crystal	space group	method	mean atomic volume [Å³ per atom]
Hf3NiCu2	Cmmm, orthorhombic	r2SCAN	16.4